| compound | symmetry | functional | result |
|---|---|---|---|
| Ba7Al4Bi9 | Pmmn | r²SCAN+rVV10 | ΔE$_{f}$ -0.83 eV per atom |
| VMnAl | No. 107 | r2SCAN | computed band gap 0.00 eV |